{"formula": "Zr8Pt2AgAu", "sg": "I4/mmm", "case": "-2.4% biaxial strain in the (100) plane, other dimensions held", "xc": "r2SCAN-L", "electronic DOS in a window of about ±0.4 eV centered on the Fermi energy [states/eV per atom]": 0.615}
{"formula": "Cs2KRbAgAuP2", "sg": "P1", "xc": "SevenNet-l3i5 (machine-learned potential)", "transverse sound velocity v_t of the polycrystalline aggregate [km/s]": 1.035, "Debye characteristic temperature from elastic data [K]": 106.7}
{"formula": "CuInSn", "sg": "Ima2", "xc": "HSE06", "calculated electronic band gap [eV]": 0.00}
{"formula": "V6PdSb", "sg": "Pm-3", "xc": "rSCAN", "magnetization M [μ_B/atom]": 0.36}
{"formula": "cubic cadmium difluoride", "xc": "rev-vdW-DF2", "calculated electronic band gap [eV]": 2.88, "observed": "band gap 8.0 eV (cubic fluorite)"}
{"formula": "Ga3AlSbAs3", "sg": "Pmm2", "xc": "r2SCAN", "ΔE_f [eV per atom]": -0.40}
{"formula": "SrPdCd4", "sg": "P-6m2", "case": "on the lattice of SrPdAg4", "xc": "PBEsol", "electronic DOS in a window of about ±0.2 eV centered on the Fermi energy [states/eV per atom]": 0.521, "ħω_p (directional average) [eV]": 6.191, "Drude plasma frequency for light polarized in the basal plane [eV]": 5.757, "Drude plasma frequency for light polarized along c [eV]": 6.977, "ρ × λ (directional average) [10⁻¹⁶ Ω m²]": 10.99, "ρ_0λ within the basal plane [10⁻¹⁶ Ω m²]": 12.62}
{"formula": "BeZn3S4", "sg": "P-43m", "xc": "PET-OMat-S (machine-learned potential)", "cell volume per atom [Å^3/atom]": 18.6}
{"formula": "Ba2HfTiRh2As4", "sg": "C222", "case": "on the lattice of Ba2HfTiRh2P4", "xc": "r2SCAN", "remark": "without LO-TO splitting", "highest Γ-point phonon frequency [cm-1]": 310}
{"formula": "La4Pt2Zn3Ag3", "sg": "Fmm2", "xc": "PET-OMAD-S (machine-learned potential)", "remark": "doubtful: it relaxed to a cell whose proportions differ from the given one's by over 8%", "lowest q = 0 optical phonon frequency ν_opt (minus sign if imaginary) [cm-1]": -41.24}
{"formula": "CdZn2HgSeTe3", "sg": "Cm", "xc": "PBEsol", "ΔE_f [eV per atom]": -0.36}
{"formula": "Cu2HgSnSTe2Se", "sg": "Cm", "xc": "PBEsol", "Debye characteristic temperature from elastic data [K]": 197.8}